* scission of surface-bound CH2CCH into surface-bound CH2C and CH on the Al/Ru termination of RuAl(110): RPBE//rev-vdW-DF2 (remark: not checked against measurements) ΔrE for separately adsorbed species -0.40 eV
* wurtzite GaN containing 8.33 at.% chromium relative to total cations, stress-free, one quasi-random Ga44Cr4N48 cell: DFT-HSE06 (remark: the same calculation in r2SCAN+rVV10 missed its lab check) electronic dielectric constant in the basal plane 5.39, electronic dielectric constant along [0001] 5.59
* Ag(C3H2O4)2³⁻ ion in water solution, linear, singlet, ligand bound by 2 carboxyl O; ligand, in any protonation state: malonate: ωB97M-V/SMD//B3LYP-D4 with no outer waters Wiberg bond index between Ag and the carboxyl O of the ligand 0.23
* zinc blende gallium arsenide, As self-interstitial (As_i), net spin 0 μB at charge +1 and 1 μB at charge 0, in a metastable form at charge +1: HISS (remark: such values missed their lab check) vertical emission energy for radiative capture of an electron by the defect in charge state +1 1.05 eV, vertical optical ionization energy, electron to the conduction band, initial charge state 0 1.51 eV, vertical photoluminescence energy for hole capture at charge 0 0.21 eV, vertical photoionization energy for hole emission from charge state +1 0.67 eV
* interstitial hydrogen in amorphous indium tin zinc oxide (In:Sn:Zn = 1:1:1): r2SCAN + transition-state theory (remark: a learned potential made the glass; the activation energy is too high, to judge by measurements on In-Ga-Zn oxides) standard deviation over samples of the activation energy of the defect's diffusivity at charge +1, 100 to 400 °C 0.15 eV
* the reaction Hdmap* → dmap* + H* on Al-terminated NiAl(100), Hdmap: 1-dimethylamino-2-propanol, dmap: 1-dimethylamino-2-propoxide: optB88-vdW//rev-vdW-DF2 (remark: the same calculation in rev-vdW-DF2 missed its lab check) energy barrier for the surface reaction from the adsorbed initial state 0.10 eV, transition-state level on the energy profile, with the gas-phase reactant as zero -1.60 eV
* a single Ti adatom on Ir(111) under 3% of biaxial tension: RPBE (remark: not checked against measurements) activation energy for adatom hopping along the easiest direction 0.420 eV
* Si30C10O55H30 model of organosilicate glass (SiCOH) with a methyl-to-silicon ratio of 1:3, reaction Si-CH3 + CH3OH → Si-OCH3 + CH4 of one molecule with one Si-CH3 bond, at one 1.84 Å bond picked for a low transition state, with the attacked Si bonded to 3 O and 1 C, and the leaving C to 3 H and 1 Si at angles of 110°, 111° and 112° to the bond: r2SCAN+rVV10 (remark: this method missed its lab check on reaction energies; the glass is a bond-switching model) ΔG of reaction with the byproduct outgassed at 25 °C, 1 bar per gas -1.27 eV, ΔG of reaction with the byproduct outgassed at 400 °C, 1 bar per gas -1.14 eV, ΔG of reaction with the byproduct outgassed at 900 °C, 1 bar per gas -0.97 eV
* organosilicate glass (SiCOH) with CH2 as a quarter of its bridges (modelled as Si32C16O48H32), reaction Si-C + HBr → Si-Br + H-C of one molecule with one Si-C bond, at one 1.87 Å bond picked for a low transition state, with the attacked Si bonded to 2 O and 2 C, and the leaving C to 2 H and 2 Si at angles of 108°, 108° and 120° to the bond: r2SCAN+rVV10 (remark: the glass is a bond-switching model) ZPVE contribution to the reactant-complex energy (w.r.t. the infinitely separated molecule and glass) 0.04 eV, ZPE-corrected minus uncorrected reaction energy (both measured from the free gas and the empty glass) 0.18 eV
* reaction of the OH⁻ anion with Si(OSiH3)F2–OSiH3 (model compound for SiO2) that cleaves the Si–O linkage in water, 6 further explicit waters, etchant at 1 mol/L, associative path: ωB97M-V/SMD//B3LYP-D4 (remark: this method missed its lab check) ΔG of the reactant complex vs. separated reactants (25 °C) 30.0 kJ mol⁻¹, ΔG_TS1 referenced to the separate reactants (Si–O bond making and H transfer, T = 25 °C) 37.9 kJ mol⁻¹, relative Gibbs energy of intermediate 1 (adduct, 25 °C, separated reactants = 0) -55.7 kJ mol⁻¹, Gibbs free energy of TS2 (Si–O bond formation) relative to the separated reactants at 25 °C -15.6 kJ mol⁻¹, ΔG of the second intermediate vs. separated reactants (adduct, 25 °C) -21.7 kJ mol⁻¹, ΔG(TS3, 2 H transfers) vs. separated reactants at 25 °C 12.6 kJ mol⁻¹
* silicon-I, Bi on a lattice site complexed with Au on a lattice site (Bi_Si–Au_Si), charge +1, spin 3/2, about C3v symmetry, nucleus: Bi with 3 Si at 2.62 Å and 1 Au at 2.75 Å, part of the defect, 2.75 Å from the atom with the most spin: DD-PBE0 on HSE06 geometries (remark: the ground state is unsure) spin density integrated over the atom's Voronoi cell 0.193 electrons
* In-Ga-Zn oxide (amorphous, 10:1:1 metal atomic ratio), Ga atom (neighbours O at 1.85, 1.85, 2.03 and 2.13 Å; H at 1.64 Å; nearest metal In at 3.03 Å; 1.64 Å from the defect) at an O vacancy holding one H (charge +1; as H on metal; the missing O was bonded to 3 In and 1 Ga; nearest metals Ga at 1.8 Å, In at 2.2 Å, In at 2.5 Å, In at 2.8 Å and In at 3.6 Å): HSE06 ΔSCF on r2SCAN geometries (remark: not checked against measurements; a learned potential made the glass; the structure isn't a minimum in HSE06; without the cell's charged background, about 0.2 eV higher per unit of positive charge) XPS chemical shift ΔEb of the Ga 2p level relative to its mean in the defect-free film 0.09 eV